{"formula": "beta-BiB3O6", "xc": "r2SCAN", "field gradient Vzz (Bi) [×10²¹ V/m²]": -35.2, "field gradient's asymmetry (Bi)": 0.29, "quadrupole coupling size (Bi) [MHz]": 359, "highest NQR line (Bi) [MHz]": 59.5}
{"formula": "Mn2Pd9As", "sg": "P4/mmm, No. 123", "xc": "r2SCAN", "field gradient Vzz (Mn) [×10²¹ V/m²]": 0.27, "field gradient's asymmetry (Mn)": 0.00, "quadrupole coupling size (Mn) [MHz]": 2.13, "highest NQR line (Mn) [MHz]": 0.638, "field gradient Vzz (As) [×10²¹ V/m²]": 1.12, "field gradient's asymmetry (As)": 0.00}